Calculated properties

formula & system & method & remark & E_bind(H) referenced to H interstitial 5.1 Å deep in GaN, E_F at valence-band maximum of GaN, positive for binding [eV] \\
\hline
C on Ga's site with added H near the interface of Al2O3 on GaN(0001) & d = 3.3 Å into GaN, interface 1: Ga-polar GaN(0001)/Al2O3 & DFT-HSE06 & one site in one model; includes a wider rearrangement of the stack; an unsure charge correction; the passivant doesn't stay bonded at the defect; not checked against measurements & 0.00 \\